Q: What does r2SCAN give for As substituting for N in Ga3AlN3P (R3m) (8.33% As)?
A: The length of lattice vector a is 6.757 Å, the c is 8.334 Å, the doped-site bond distance d_avg, averaged over the 4 nearest neighbours is 2.367 Å and the atomic volume change ΔΩ/Ω_0 is 4.453 %.

Q: What does PET-OMat-S (machine-learned potential) give for YZn2Ga (P63/mmc)?
A: The bulk elastic modulus is 67 GPa.

Q: What does PBEsol give for CdHg4Se2Te3 (I-4m2)?
A: The isotropic shear modulus μ (Hill approximation) is 13.62 GPa, the VRH Young's modulus is 37.11 GPa, the stiffness matrix element C11 is 69.49 GPa, the stiffness matrix element C12 is 27.03 GPa, the stiffness matrix element C13 is 39.65 GPa and the stiffness matrix element C33 is 54.26 GPa.

Task: estimate the PBEsol result for ZrTaC2 (Pmmn).
Answer: density of states N(E) averaged over approximately E_F ± 0.2 eV 0.273 states/eV per atom

Task: estimate the r2SCAN result for a Te dopant on a Se site (Te_Se) (next to 4 Zn) in Cd2Zn2SSe3 (R3m) (1/12 substitution).
Answer: length of lattice vector a 4.127 Å, c 41.04 Å, doped-site bond distance d_avg, averaged over the 4 nearest neighbours 2.607 Å and atomic volume change ΔΩ/Ω_0 1.551 %

Q: What does r2SCAN give for the (110) facet of Zr6N5 (C2/m) (t_film = 4.6 Å)?
A: The work function φ is 3.42 eV.

Task: estimate the HSE06 result for PtCu4Ni2 (P-1) (remark: doubtful: it includes the strain energy of another functional's geometry).
Answer: ΔH_f 0.01 eV per atom

Q: What does r2SCAN give for Cd substituting for Ti in rhombohedral BaTiO3 (R3m) (1 in 7)?
A: The net μ_spin per cell is 2 Bohr magnetons and the largest local magnetic moment (spin contribution) is 0.137 Bohr magnetons.